Simulation summary

bilayer CaHBr | r²SCAN+rVV10 (remark: this method failed a lab check: normal stiffness) | out-of-plane interlayer stiffness: 34.0 GPa/nm
hexagonal MoSe2(0001)/tetragonal SrTiN2(001) heterojunction | r²SCAN+rVV10 with HSE06 band edges | VBO (MoSe2 − SrTiN2): -0.600 eV | CBO (MoSe2 − SrTiN2): -1.12 eV
P-3m1 Tm2O2S(0001) on P42/mnm SnO2(100) | r²SCAN+rVV10 | work of separation: 1.77 J/m^2 | shortest nearest-neighbour distance across the interface: 2.05 angstrom | interfacial dipole energy: -2.14 eV
cubic ZrC(100) contact to vacancy-ordered double perovskite Cs2ZrCl6(100) | r²SCAN+rVV10 with HSE06 band edges (remark: this method failed a lab check: a barrier's change between two metals on one substrate) | electron injection barrier: 1.20 eV | hole injection barrier: 3.72 eV
film of rhombohedral GeTe(11-20) on tetragonal ZrO2(100), lattice match 2 | r²SCAN+rVV10 | work of separation: 0.692 J/m^2 | shortest nearest-neighbour distance across the interface: 1.89 angstrom | interfacial dipole energy: 1.48 eV
film of wolframite InNbO4(010) on monoclinic Ta2O5(111) | r²SCAN+rVV10 | work of separation: 1.08 J/m^2 | shortest nearest-neighbour distance across the interface: 2.07 angstrom | interfacial dipole energy: -0.263 eV
junction between YSc0.25In0.75O3 and Ba0.5Sr0.5TiO3 on a (001) Sr0.5Pb0.5TiO3 substrate | a dielectric-dependent hybrid + SOC | VBO (YSc0.25In0.75O3 − Ba0.5Sr0.5TiO3): -0.232 eV | calculated energy gap of YSc0.25In0.75O3: 5.51 eV | calculated energy gap of Ba0.5Sr0.5TiO3: 3.29 eV
junction between GaN and AlN on a (0001) Al0.625Ga0.375N substrate | HSE06 + SOC (remark: this method failed a lab check: barrier for holes) | VBO (GaN − AlN): 0.732 eV; vs experiment: the interface of AlN with GaN (wurtzite): valence band offset = 0.7 eV (in size, 300 K)
film of cubic CsBr(110) on cubic Si(110), lattice match 2 | r²SCAN+rVV10 | work of separation: 0.378 J/m^2 | shortest nearest-neighbour distance across the interface: 2.38 angstrom | interfacial dipole energy: -1.93 eV
I4/mmm Ba2ZrS4(001) on Fd-3m Ge(111) | r²SCAN+rVV10 with HSE06 band edges | VBO (Ba2ZrS4 − Ge): -1.93 eV | CBO (Ba2ZrS4 − Ge): -1.24 eV
film of cubic ZnS(110) on rhombohedral Bi2GeTe4(0001) | r²SCAN+rVV10 | work of separation: 0.261 J/m^2 | shortest nearest-neighbour distance across the interface: 3.26 angstrom | interfacial dipole energy: 0.294 eV
Ba2MgGe2O7 (P-421m) | r2SCAN meta-GGA | density ρ: 4.72 g/cm³ | energy relative to the most stable decomposition products: -17 meV per atom | atomisation energy per atom: 5.39 eV per atom
trigonal MgCl2(0001)/cubic Ge(111) heterojunction | r²SCAN+rVV10 with HSE06 band edges | VBO (MgCl2 − Ge): -4.34 eV | CBO (MgCl2 − Ge): 1.99 eV
Ca2(O2)F2 (C2/m) | an optimally tuned hybrid (PBE-based) | calculated optimally tuned hybrid-functional separation between the lowest direct gap and the fundamental gap: 0.53 eV | SR exact-exchange weight from optimal tuning: 39.4 % | spread of the WF selected for tuning: 1.82 Å²
Fm-3m Ag(111) on C2/c BiO2(100) | r²SCAN+rVV10 | shortest nearest-neighbour distance across the interface: 2.31 angstrom | interfacial dipole energy: 0.552 eV
monolayer ZrS2 on Y(0001) | r²SCAN+rVV10 with HSE06 band edges (remark: the sheet didn't stay whole; this method failed a lab check: a barrier's change between two contacts, against spectra) | electron injection barrier: 0.511 eV | hole injection barrier: 1.47 eV
tetragonal PrSF(001)/rhombohedral RbHoS2(11-20) heterojunction, lattice match 2 | r²SCAN+rVV10 with HSE06 band edges (remark: 4f levels left out) | VBO (PrSF − RbHoS2): -0.500 eV | CBO (PrSF − RbHoS2): -1.58 eV
bcc Ta(110) contact to monoclinic Bi2Se3O10(11-1) | r²SCAN+rVV10 with HSE06 band edges (remark: this method failed a lab check: a barrier's change between two metals on one substrate) | electron injection barrier: 1.51 eV | hole injection barrier: 3.18 eV
film of monoclinic ZnWO4(010) on orthorhombic Si2N2O(010) | r²SCAN+rVV10 | work of separation: 2.09 J/m^2 | shortest nearest-neighbour distance across the interface: 1.75 angstrom | interfacial dipole energy: -1.88 eV
orthorhombic BaZnOS(011)/X1-La2SiO5(100) heterojunction | r²SCAN+rVV10 with HSE06 band edges | VBO (BaZnOS − La2SiO5): 1.73 eV | CBO (BaZnOS − La2SiO5): -1.14 eV
junction between β-Al0.25In0.25Ga1.5O3 and β-Al0.5In0.5GaO3 on a (001) β-Al0.25In0.25Ga1.5O3 substrate | a dielectric-dependent hybrid + SOC (remark: this method failed a lab check: barrier for holes) | VBO (β-Al0.25In0.25Ga1.5O3 − β-Al0.5In0.5GaO3): -0.172 eV
SnO on arsenene | r²SCAN+rVV10 with HSE06 band edges (remark: this method failed a lab check: barrier for holes) | VBO (arsenene − SnO): 0.501 eV
Fm-3m Au(111) on R-3m KPrTe2(10-14), fit 3 | r²SCAN+rVV10 | shortest nearest-neighbour distance across the interface: 2.83 angstrom | interfacial dipole energy: 1.50 eV
film of scheelite CaWO4(001) on rhombohedral Sb2Te3(0001) | r²SCAN+rVV10 | work of separation: 0.279 J/m^2 | shortest nearest-neighbour distance across the interface: 3.22 angstrom | interfacial dipole energy: 0.187 eV
film of fcc Ag(110) on orthorhombic CaCl2(110), lattice match 4 | r²SCAN+rVV10 | shortest nearest-neighbour distance across the interface: 2.84 angstrom | interfacial dipole energy: -0.0800 eV
CaIn2P2 (P6_3/mmc, hexagonal) | r²SCAN+rVV10 | calculated band-gap energy: 0.9 eV
double perovskite Ca3WO6(010)/orthorhombic RuSb2(110) heterojunction | r²SCAN+rVV10 with HSE06 band edges | VBO (Ca3WO6 − RuSb2): -2.98 eV | CBO (Ca3WO6 − RuSb2): 1.12 eV
MoSTe on HfSeS | r²SCAN+rVV10 with HSE06 band edges (remark: unreliable, as it has next to no gap) | CBO (MoSTe − HfSeS): 1.32 eV
hexagonal Zr(0001) contact to cubic MgAl2O4(111) | r²SCAN+rVV10 with HSE06 band edges (remark: this method failed a lab check: a barrier's change between two metals on one substrate) | electron injection barrier: 2.33 eV | hole injection barrier: 4.94 eV
film of bcc Ta(110) on tetragonal Tb2O2Te(101) | r²SCAN+rVV10 (remark: this method failed a lab check: work of separation) | work of separation: 1.35 J/m^2
film of hexagonal WC(10-10) on cubic TaN(100), lattice match 2 | r²SCAN+rVV10 | work of separation: 4.26 J/m^2 | shortest nearest-neighbour distance across the interface: 2.02 angstrom | contact potential across the interface: 2.29 eV
film of trigonal SrSb2O6(10-11) on TiO2(101) (P4_2/mnm), lattice match 2 | r²SCAN+rVV10 | work of separation: 1.25 J/m^2 | shortest nearest-neighbour distance across the interface: 1.88 angstrom | interfacial dipole energy: -0.0578 eV